First-principles data

HISS gives Sr2ZnGe2OSe6 (P-42_1m) a calculated bandgap energy Eg from HISS of 2.89 eV and a calculated Eg^dir − Eg (HISS) of 0.09 eV.